- LaAl2 (P63/mmc): DFT (r2SCAN) formation energy -0.52 eV per atom; vs experimental value: LaAl2 (Fd-3m): formation enthalpy -36 kcal/mol (298 K)